Calculated properties

We ran RPBE//r2SCAN+rVV10 on the etch step (*N)2(*NH)Si(OH) + H2O(g) + H2O(g) → (*N)(*NH)Si(OH)2 + *NH + H2O(g) (H2O breaking the Si-N back bond (to *N), with a second H2O as the proton's relay) on (0001) face of beta-Si₃N₄ carrying 6.0 NH₂ and 6.0 NH groups per square nanometer (1.50 nm² slab model) (remark: not checked against measurements) and found that its co-adsorption energy of both molecules before reaction (negative if bound) is -0.43 eV, its reaction energy (from the separated reactants to the separated products) is 1.79 eV, its reaction energy (from the separated reactants to the separated products, at the best site found) is 0.53 eV and its reaction energy (from the separated reactants to the adsorbed products, before desorption) is 1.74 eV.
When the etch step (*O)Si(CH3)3 + HF(g) + HF(g) → (*O)SiF(CH3)2 + CH4(g) + HF(g) (HF replacing CH3, with a second HF as the proton's relay) on trimethylsilylated α-cristobalite SiO₂(101) with 2.4 OSiMe3 and 2.4 OH per nm² (A = 1.63 nm² per surface cell) is calculated with ωB97M-V//r2SCAN+rVV10 with a CCSD(T) cluster correction (remark: not checked against measurements), the co-adsorption energy of both molecules before reaction (negative if bound) is -1.28 eV, the reaction energy (from the separated reactants to the separated products) is -1.73 eV and the reaction energy (from the separated reactants to the adsorbed products, before desorption) is -2.19 eV.